Simulation summary

non-crystalline C38B34Si28 (ρ = 2.035 g/cm³); DFT (r2SCAN) (remark: a learned potential made the glass); static dielectric constant: 14.187
non-crystalline H49Si51 (ρ = 1.760 g/cm³); DFT (r2SCAN) (remark: a learned potential made the glass); static dielectric constant: 8.494
non-crystalline Si28Te65Se7 (at.%); DFT (r2SCAN) (remark: a learned potential made the glass); static dielectric constant: 11.268
non-crystalline In2O3-Ga2O3-SnO2 (molar ratio 74.3:16.2:9.5); DFT (r2SCAN) (remark: a learned potential made the glass); static dielectric constant: 15.021
non-crystalline Ge18As11Te53Se18 (at.%); DFT (r2SCAN) (remark: a learned potential made the glass); static dielectric constant: 20.620
non-crystalline Ta2O5–ZrO2–HfO2 (52.7 mol% Ta2O5, 38.2 mol% ZrO2, 9.2 mol% HfO2); DFT (r2SCAN) (remark: a learned potential made the glass); static dielectric constant: 21.001
amorphous Sn47Ga25Zn23In5 oxide; DFT (r2SCAN) (remark: a learned potential made the glass); static dielectric constant: 13.437
amorphous Ge13Te55Se32; r²SCAN+rVV10 (remark: a learned potential made the glass); static dielectric constant: 27.2